Calculated properties

## CdSc2S4 (space group Fd-3m)
BLYP results
E_form: -1.66 eV atom⁻¹